DFT results

At the PBEsol + Landauer transport level, oxygen at a Σ13 (431)[-111] symmetrical tilt grain boundary in body-centered cubic molybdenum (interstitial, 0.99 solute atoms per nm²) (remark: the same calculation in r2SCAN missed its lab check on pure metals' clean boundaries; may not be converged) shows a specific resistance added to the clean boundary's of 0.015 fΩ m², a specific resistance of 0.785 fΩ m², a mean electron reflection probability of 49.1 % and a Landauer conductance per area of 0.6248 ×10¹⁵ S/m².

According to LAK + Landauer transport, B at the Σ9 (221)[1-10] symmetric tilt boundary in face-centred cubic Rh (interstitial, 1.15 solute atoms per nm²) (remark: the same calculation in r2SCAN missed its lab check on pure metals' clean boundaries; may not be converged) has a specific resistance added to the clean boundary's of 0.015 fΩ m², a specific resistance of 0.411 fΩ m², a mean electron reflection probability of 48.3 % and a Landauer conductance per area of 1.175 ×10¹⁵ S/m².

According to LAK + Landauer transport, intergranular C in hcp Ru (Σ7 (0001) twist boundary) (interstitial, 0.75 solute atoms per nm²) (remark: the same calculation in r2SCAN missed its lab check on pure metals' clean boundaries; the solute changed the boundary's structure; may not be converged) has a specific resistance added to the clean boundary's of -0.027 fΩ m², a specific resistance of 0.606 fΩ m², a mean electron reflection probability of 50.7 % and a Landauer conductance per area of 0.8356 ×10¹⁵ S/m².

According to PBEsol + Landauer transport, a symmetric Σ5 [001] tilt grain boundary on the (210) plane of CsCl-type RuAl containing Cl in place of Ru (2.51 solute atoms per nm²) (remark: the same calculation in r2SCAN missed its lab check on pure metals' clean boundaries; the solute changed the boundary's structure; may not be converged) has a specific resistance added to the clean boundary's of -0.050 fΩ m², a specific resistance of 1.65 fΩ m², a mean electron reflection probability of 68.9 % and a Landauer conductance per area of 0.4176 ×10¹⁵ S/m².

At the LAK + Landauer transport level, fcc Ir asymmetric Σ75 grain boundary (3 -4 0)/(2 -11 10) (52.2°) with interstitial C (site ranked 2 of 160 from the most stable by a learned potential, 0.9 solute atoms per nm²) (remark: the same calculation in r2SCAN missed its lab check on pure metals' clean boundaries) shows a specific resistance added to the clean boundary's of 0.018 fΩ m², a specific resistance of 0.634 fΩ m², a mean electron reflection probability (incident from the (3 -4 0) grain) of 56.1 %, a mean electron reflection probability (incident from the (2 -11 10) grain) of 55.4 % and a Landauer conductance per area of 0.8801 ×10¹⁵ S/m².

At the r2SCAN + Landauer transport level, Ti at the Σ5 (210)[001] symmetric tilt grain boundary in fcc Cu (substituting for Cu, 7.0 solute atoms per nm²) (remark: this method missed its lab check on pure metals' clean boundaries; the solute changed the boundary's structure; may not be converged; the boundary changed form in its last relaxation) shows a specific resistance added to the clean boundary's of 0.59 fΩ m², a specific resistance of 0.731 fΩ m², a mean electron reflection probability of 45.8 % and a Landauer conductance per area of 0.6268 ×10¹⁵ S/m².

According to PBEsol + Landauer transport, a symmetric Σ5 [001] tilt grain boundary on the (310) plane of CsCl-type NiAl containing Cu in place of Ni (3.86 solute atoms per nm²) (remark: the same calculation in r2SCAN missed its lab check on pure metals' clean boundaries; may not be converged) has a specific resistance added to the clean boundary's of 0.020 fΩ m², a specific resistance of 0.576 fΩ m², a mean electron reflection probability of 36.7 % and a Landauer conductance per area of 0.6374 ×10¹⁵ S/m².

At the r2SCAN + Landauer transport level, Cu substituting for Sc at the Σ5 (310)[001] symmetric tilt grain boundary in L12 Al3Sc (1.89 solute atoms per nm²) (remark: this method missed its lab check on pure metals' clean boundaries; may not be converged) shows a specific resistance added to the clean boundary's of 0.7 fΩ m², a specific resistance of 2.50 fΩ m², a mean electron reflection probability of 59.1 % and a Landauer conductance per area of 0.2368 ×10¹⁵ S/m².